Computed values

Calculations on Pb3HgTe4 (P4/mmm) with GFN1-xTB (tight binding) yield a lowest optical phonon at the zone centre (negative if imaginary) of 25.40 cm⁻¹.
Calculations on ZrV4Se10 (P-3m1) with rVV10 yield a lowest optical phonon at the zone centre (negative if imaginary) of 17.55 cm⁻¹.
Calculations on Ti7Ni (#229) with DFT-PBEsol yield a lowest optical phonon at the zone centre (negative if imaginary) of -166.7 cm⁻¹.
With r2SCAN+D3(BJ), we obtain for monoclinic tetrathiafulvalene (C6H4S4) (2 GPa) a lowest optical phonon at the zone centre (negative if imaginary) of 52.75 cm⁻¹.
Calculations on Sr2Ca3Ir2 (#12) with DFT-PBEsol yield a lowest optical phonon at the zone centre (negative if imaginary) of 56.00 cm⁻¹.
Calculations on NaMnAsO4 (I-4) with DFT-PBEsol yield a lowest optical phonon at the zone centre (negative if imaginary) of 114.9 cm⁻¹.
With DFT-PBEsol, we obtain for Sc2Ni6B (#225) a lowest optical phonon at the zone centre (negative if imaginary) of 117.9 cm⁻¹.
With PET-OMat-S (machine-learned potential), we obtain for Ba2InP2 (Cmc21) a lowest optical phonon at the zone centre (negative if imaginary) of 51.02 cm⁻¹.
Calculations on Rb2TiClBr5 (#107) with DFT-PBEsol yield a lowest optical phonon at the zone centre (negative if imaginary) of 12.77 cm⁻¹, a mean electronic relative permittivity of 4.202, an onset of strong absorption (10 per μm) of 1.814 eV, a reflectance at 589 nm of 26.30 %, a refractive index at 589 nm of 2.372 and an extinction coefficient at 589 nm of 1.226.
With MACE-MPA-0 (machine-learned potential), we obtain for Mn4CuGaC2 (#187) a lowest optical phonon at the zone centre (negative if imaginary) of 69.70 cm⁻¹.
With SevenNet-l3i5 (machine-learned potential), we obtain for TaTiCo4Al2 (#123) a lowest optical phonon at the zone centre (negative if imaginary) of 62.56 cm⁻¹.
With PET-OMat-S (machine-learned potential), we obtain for BAl4As4Sb (I-4m2) a lowest optical phonon at the zone centre (negative if imaginary) of 55.49 cm⁻¹.
With PET-OMat-S (machine-learned potential), we obtain for CaMgRh2Si2 (#164) a lowest optical phonon at the zone centre (negative if imaginary) of 126.0 cm⁻¹.
With PET-OMat-S (machine-learned potential), we obtain for Ga4AlB3As8 (#25) a lowest optical phonon at the zone centre (negative if imaginary) of 51.92 cm⁻¹.
Calculations on MoZn4Cd2 (I4/mmm) with DFT-HSE06 yield a lowest optical phonon at the zone centre (negative if imaginary) of 53.63 cm⁻¹.
With PET-OMAD-S (machine-learned potential), we obtain for Ca3PSb (Pmmn) a lowest optical phonon at the zone centre (negative if imaginary) of 56.66 cm⁻¹.